{"formula": "Suzuki phase Li6MgF8", "case": "biaxially strained by -2% in the (110) plane", "xc": "DFT (PBEsol)", "mean electron effective mass [electron masses]": 0.74}
{"formula": "rhombohedral YGaO3", "sg": "R-3c, #167", "xc": "DFT (PBE)", "mean electron effective mass [electron masses]": 0.49}
{"formula": "tetragonal Zr3GeO8", "sg": "P-4m2, #115", "xc": "DFT (PBEsol)", "mean electron effective mass [electron masses]": 0.35}
{"formula": "Li2P2Te3S3", "sg": "Cm", "xc": "DFT (PBE)", "mean electron effective mass [electron masses]": 0.73}
{"formula": "orthorhombic ordered W0.75Mo0.25Se2", "sg": "Imm2, #44", "case": "biaxially strained by -3% in the (010) plane", "xc": "PBE+D3(BJ)", "remark": "doubtful", "mean electron effective mass [electron masses]": 0.39}
{"formula": "orthorhombic ordered Hf0.25Zr0.25Ti0.5O2", "sg": "Imm2, #44", "xc": "DFT (PBE)", "mean electron effective mass [electron masses]": 1.28}
{"formula": "orthorhombic ordered Hf0.5Zr0.25Ti0.25O2", "sg": "Cmmm, #65", "xc": "DFT (PBEsol)", "remark": "doubtful", "mean electron effective mass [electron masses]": 1.23}
{"formula": "orthorhombic KScHf2O6", "sg": "Amm2, #38", "xc": "r2SCAN meta-GGA", "remark": "doubtful", "mean electron effective mass [electron masses]": 2.27}
{"formula": "rhombohedral BiAlO3", "sg": "R3m, #160", "case": "constrained to the BiFeO3 lattice", "xc": "DFT (PBEsol)", "mean electron effective mass [electron masses]": 0.34}
{"formula": "tetragonal Ba2PbSnF8", "sg": "P4mm, #99", "xc": "PBE+D3(BJ)", "mean electron effective mass [electron masses]": 0.64}
{"formula": "half-Heusler TiCoSb", "sg": "F-43m", "case": "at 2 GPa", "xc": "rev-vdW-DF2", "mean electron effective mass [electron masses]": 2.20}
{"formula": "rhombohedral Na4HgAs2", "sg": "R-3m, #166", "xc": "DFT (PBEsol)", "mean electron effective mass [electron masses]": 0.17}
{"formula": "tetragonal BiFeO3", "case": "biaxially strained by -0.8% in the (001) plane", "xc": "rev-vdW-DF2", "mean electron effective mass [electron masses]": 1.63}
{"formula": "rhombohedral ordered K0.5Li0.5TaO3", "sg": "R3, #146", "xc": "DFT (PBE)", "remark": "doubtful: the result may have an error that comes from the set-up or the analysis", "mean electron effective mass [electron masses]": 0.70}
{"formula": "tetragonal ordered Sr0.5Ca0.5SnO3", "sg": "P4/mmm, #123", "xc": "DFT-LDA", "mean electron effective mass [electron masses]": 0.23}
{"formula": "Ga5AlP6", "sg": "C222", "xc": "r2SCAN meta-GGA", "remark": "doubtful", "mean electron effective mass [electron masses]": 0.32}
{"formula": "orthorhombic ordered W0.25Mo0.75S2", "sg": "Imm2, #44", "case": "+2% biaxial (010) strain at constant perpendicular cell length", "xc": "vdW-DF-C09", "mean electron effective mass [electron masses]": 0.62}
{"formula": "orthorhombic LaBiAl2O6", "sg": "Imm2, #44", "xc": "DFT (PBEsol)", "mean electron effective mass [electron masses]": 0.35}
{"formula": "hexagonal Al2NP", "sg": "P-6m2, #187", "xc": "PBE+D3(BJ)", "mean electron effective mass [electron masses]": 0.13}
{"formula": "B2NP", "sg": "P-6m2", "case": "at 2 GPa", "xc": "DFT-LDA", "mean electron effective mass [electron masses]": 0.10}
{"formula": "YGaN2", "sg": "R-3m", "xc": "DFT-LDA", "mean electron effective mass [electron masses]": 0.40}
{"formula": "orthorhombic Ge2ZrSiO6", "sg": "Pmm2, #25", "case": "constrained to the Ge2ZrTiO6 lattice", "xc": "DFT (PBEsol)", "mean electron effective mass [electron masses]": 0.41}
{"formula": "orthorhombic SnPbZr2O6", "sg": "Pmm2, #25", "xc": "r²SCAN+rVV10", "mean electron effective mass [electron masses]": 0.35}
{"formula": "rhombohedral ordered Mg0.5Zn0.5SnO3", "sg": "R3, #146", "case": "biaxially strained by +3.6% in the (0001) plane", "xc": "DFT (PBEsol)", "mean electron effective mass [electron masses]": 0.20}